Formula  Symmetry  Functional  Result
MgMn6In4Ge2  Amm2  DFT-r2SCAN  magnetic moment 0.00 μB/atom
Ba2CaMn2Bi2O2  I4/mmm  DFT-r2SCAN  theoretical band gap 0.91 eV